[PET-OMat-S (machine-learned potential)] Y2Mn3CoSn4 in P-4m2: average volume per atom = 20.9 Å3/atom
[rVV10+SOC] PuOs2Ge2 in I4/mmm: D(E) averaged from about 0.2 eV below to about 0.2 eV above E_F = 1.302 states/eV per atom, maximum local spin moment = 4.636 μB, max. abs. orbital moment on a single atom = 2.249 μB